Simulation summary

CaSSeY [P4mm, #99], 4 + 4 superlattice by r2SCAN meta-GGA -> volume 23.2 Å³/atom
AlB4Ti [P6/mmm, #191], 2 + 2 superlattice by AM05 -> formation energy -0.57 eV/atom
CrPt2V [P4/mmm, #123], 1 + 1 superlattice by DFT (PBEsol) -> formation energy -0.34 eV/atom
L12 Pt3Ti by rev-vdW-DF2 -> formation energy -0.86 eV/atom